{"compound": "B1 PbS", "method": "r2SCAN+rVV10", "vertical energy gap from the conduction band edge to the next band up [eV]": 1.58, "minimum splitting between the top two valence bands near the VBM [eV]": 1.82, "effective hole mass mh* along the direction of smallest mass [m₀]": 0.16, "mh* along the heaviest direction [m₀]": 0.16, "energy separation between the VBM and the opposite-spin valence band edge [eV]": 0.00, "VB1–VB2 splitting at the VBM [eV]": 1.92, "experiment": "hole mass = 0.1 m_e"}
{"compound": "θ-Al2O3", "space_group": "C2/m", "method": "DFT-r2SCAN", "vertical energy gap from the conduction band edge to the next band up [eV]": 2.78, "minimum splitting between the top two valence bands near the VBM [eV]": 0.62, "effective hole mass mh* along the direction of smallest mass [m₀]": 2.48, "mh* along the heaviest direction [m₀]": 6.19, "energy separation between the VBM and the opposite-spin valence band edge [eV]": 0.00, "VB1–VB2 splitting at the VBM [eV]": 0.77}
{"compound": "orthorhombic NH4GeBO4", "space_group": "Pna21", "method": "DFT-r2SCAN", "vertical energy gap from the conduction band edge to the next band up [eV]": 1.64, "minimum splitting between the top two valence bands near the VBM [eV]": 0.00, "effective hole mass mh* along the direction of smallest mass [m₀]": 9.39, "mh* along the heaviest direction [m₀]": 12.17, "energy separation between the VBM and the opposite-spin valence band edge [eV]": 0.00, "VB1–VB2 splitting at the VBM [eV]": 0.21}
{"compound": "GeSiBr", "space_group": "P-3m1", "method": "DFT-r2SCAN", "vertical energy gap from the conduction band edge to the next band up [eV]": 0.55, "minimum splitting between the top two valence bands near the VBM [eV]": 0.00, "effective hole mass mh* along the direction of smallest mass [m₀]": 0.37, "mh* along the heaviest direction [m₀]": 4.97, "energy separation between the VBM and the opposite-spin valence band edge [eV]": 0.00, "VB1–VB2 splitting at the VBM [eV]": 0.00}
{"compound": "BeGa2S4", "space_group": "I-4", "method": "r2SCAN+rVV10", "vertical energy gap from the conduction band edge to the next band up [eV]": 0.08, "minimum splitting between the top two valence bands near the VBM [eV]": 0.00, "effective hole mass mh* along the direction of smallest mass [m₀]": 0.73, "mh* along the heaviest direction [m₀]": 1.02, "energy separation between the VBM and the opposite-spin valence band edge [eV]": 0.00, "VB1–VB2 splitting at the VBM [eV]": 0.00}
{"compound": "rhombohedral LuBr3", "space_group": "R-3c", "method": "DFT-r2SCAN", "vertical energy gap from the conduction band edge to the next band up [eV]": 0.18, "minimum splitting between the top two valence bands near the VBM [eV]": 0.00, "effective hole mass mh* along the direction of smallest mass [m₀]": 0.64, "mh* along the heaviest direction [m₀]": 2.49, "energy separation between the VBM and the opposite-spin valence band edge [eV]": 0.00, "VB1–VB2 splitting at the VBM [eV]": 0.10}
{"compound": "cubic Ba2PbTiO6", "space_group": "Fm-3m", "method": "DFT-r2SCAN", "vertical energy gap from the conduction band edge to the next band up [eV]": 1.68, "minimum splitting between the top two valence bands near the VBM [eV]": 0.00, "effective hole mass mh* along the direction of smallest mass [m₀]": 2.02, "mh* along the heaviest direction [m₀]": 2.02, "energy separation between the VBM and the opposite-spin valence band edge [eV]": 0.00, "VB1–VB2 splitting at the VBM [eV]": 0.00}
{"compound": "BiHfSbO4S", "space_group": "P21/c", "method": "r2SCAN+rVV10", "vertical energy gap from the conduction band edge to the next band up [eV]": 0.42, "minimum splitting between the top two valence bands near the VBM [eV]": 0.00, "effective hole mass mh* along the direction of smallest mass [m₀]": 0.45, "energy separation between the VBM and the opposite-spin valence band edge [eV]": 0.00, "VB1–VB2 splitting at the VBM [eV]": 0.00}
{"compound": "rhombohedral GaAlO3", "space_group": "R3c", "method": "DFT-r2SCAN", "vertical energy gap from the conduction band edge to the next band up [eV]": 3.14, "minimum splitting between the top two valence bands near the VBM [eV]": 0.00, "effective hole mass mh* along the direction of smallest mass [m₀]": 1.86, "mh* along the heaviest direction [m₀]": 2.62, "energy separation between the VBM and the opposite-spin valence band edge [eV]": 0.00, "VB1–VB2 splitting at the VBM [eV]": 0.21}
{"compound": "monoclinic LiAgGaAlO4", "space_group": "Pc", "method": "r2SCAN+rVV10", "vertical energy gap from the conduction band edge to the next band up [eV]": 4.04, "minimum splitting between the top two valence bands near the VBM [eV]": 0.03, "effective hole mass mh* along the direction of smallest mass [m₀]": 0.81, "mh* along the heaviest direction [m₀]": 8.20, "energy separation between the VBM and the opposite-spin valence band edge [eV]": 0.00, "VB1–VB2 splitting at the VBM [eV]": 0.12}
{"compound": "orthorhombic CsSrI3", "space_group": "Cmcm", "method": "DFT-r2SCAN", "vertical energy gap from the conduction band edge to the next band up [eV]": 0.33, "minimum splitting between the top two valence bands near the VBM [eV]": 0.00, "effective hole mass mh* along the direction of smallest mass [m₀]": 2.01, "mh* along the heaviest direction [m₀]": 3.51, "energy separation between the VBM and the opposite-spin valence band edge [eV]": 0.00, "VB1–VB2 splitting at the VBM [eV]": 0.04}
{"compound": "orthorhombic Ag2CdGeS4", "space_group": "Pmn21", "method": "DFT-r2SCAN", "vertical energy gap from the conduction band edge to the next band up [eV]": 1.23, "minimum splitting between the top two valence bands near the VBM [eV]": 0.01, "effective hole mass mh* along the direction of smallest mass [m₀]": 0.41, "mh* along the heaviest direction [m₀]": 2.26, "energy separation between the VBM and the opposite-spin valence band edge [eV]": 0.00, "VB1–VB2 splitting at the VBM [eV]": 0.05}